At the PBEsol level, CaMg3H4N4 (P2) shows an elastic Debye temperature θD of 530.4 K. At the HSE06 level, Cs₂AgAuTe₂ (P6̄m2) shows an average volume per atom of 37.6 A^3/atom. At the HSE06 level, Sr₂Sc₃InO₈ (Cm) (biaxial ε∥ = +0.75%, (100) plane) shows a lowest optical-branch frequency at the BZ center (negative for an imaginary mode) of 80.38 cm-1. According to r2SCAN, TiPH (F-43m) has an average volume per atom of 14.2 A^3/atom.